DFT results

Crystal & Functional & Minimum interfacial distance [Å] & Dipole potential step across the interface [eV] \\
\hline
Cu3Au (100) deposited on HfS2 (0001) & r2SCAN+rVV10 & 2.25 & -0.61 \\
ScAl3 (111) deposited on WSe2 (0001) & r2SCAN+rVV10 & 3.35 & 0.08 \\